At the DFT-r2SCAN level, Ca2Ni3P4 (space group P-4m2) shows an average DOS within approximately ±0.4 eV of the Fermi level of 0.480 states/eV per atom.
According to N12, Mo_Fe in Hf5FeSb2 (space group C2/c) (substitution level 1/4) has an average DOS within approximately ±0.4 eV of the Fermi level of 0.903 states/eV per atom.
According to DFT-HSE06, Pb substituting for Ge in Sc4GeS2 (space group P21/m) (1 in 4) has an average DOS within approximately ±0.4 eV of the Fermi level of 0.469 states/eV per atom.
According to DFT-r2SCAN, Ni_Mg in MgY2N (space group P63/mmc) (substitution level 1/8) has an average DOS within approximately ±0.4 eV of the Fermi level of 0.782 states/eV per atom.
At the AM05 level, O_i^0 in CaMo2O4 (space group Cmcm) (42-site supercell) shows an average DOS within approximately ±0.4 eV of the Fermi level of 0.288 states/eV per atom.
At the r²SCAN+SOC level, Ba_Ca in CaNiAsN (space group P4/nmm) (substitution level 1/8) shows an average DOS within approximately ±0.4 eV of the Fermi level of 0.380 states/eV per atom.
According to SG4, Pt5Pd3 (space group P4/mmm) has an average DOS within approximately ±0.4 eV of the Fermi level of 1.585 states/eV per atom.
According to DFT-r2SCAN, Cd_Zn in SrNiCuZn (space group R3m) (substitution level 1/8) has an average DOS within approximately ±0.4 eV of the Fermi level of 0.481 states/eV per atom.
According to BEEF-vdW, v_N^0 (site 4 of 8) in HfMo2CrN4 (space group Pm) (32-site supercell) has an average DOS within approximately ±0.4 eV of the Fermi level of 0.398 states/eV per atom, a spin polarization P close to the Fermi level of -0.14 %, a total spin magnetic moment of the cell of 0.148 μB and a largest on-site spin moment of 2.294 μB.
According to DFT-HSE06, Mo2RuNi (space group P4/mmm) has an average DOS within approximately ±0.4 eV of the Fermi level of 0.472 states/eV per atom.
At the TM level, ordered Hf1.5Zr0.5CN (space group R3m) shows an average DOS within approximately ±0.4 eV of the Fermi level of 0.230 states/eV per atom.
According to DFT-r2SCAN, a neutral Ti-on-Cu antisite in Ti3Ru2Cu (space group P4/mmm) (24-atom cell) has an average DOS within approximately ±0.4 eV of the Fermi level of 0.777 states/eV per atom.
At the DFT-r2SCAN level, TcSi (space group P213) shows an average DOS within approximately ±0.4 eV of the Fermi level of 0.659 states/eV per atom.
At the DFT-r2SCAN level, v_Cu^0 in ScNi4Cu (space group F-43m) (24-site supercell) shows an average DOS within approximately ±0.4 eV of the Fermi level of 0.896 states/eV per atom.
At the DFT-HSE06 level, v_Yb^0 in MgCu2-type YbFe2 (24-site supercell) (remark: doubtful) shows an average DOS within approximately ±0.4 eV of the Fermi level of 0.557 states/eV per atom.
According to DFT (LDA), a neutral Ti vacancy (next to 1 C, 2 N and 3 O) in Ti6CN2O3 (space group P-1) (36-atom cell) has an average DOS within approximately ±0.4 eV of the Fermi level of 0.389 states/eV per atom.